First-principles data

| crystal | symmetry | system | functional | ΔEf [eV] |
|---|---|---|---|---|
| GeSi3 | P31m, No. 157 | neutral Li at an interstitial site, 72-atom supercell, Si-rich conditions | GGA-PBEsol | 0.0 |
| AuAg2Sn | P4/mmm | neutral Ag-on-Au antisite, 32-atom cell, from the pure elements | GGA-PBEsol | 0.1 |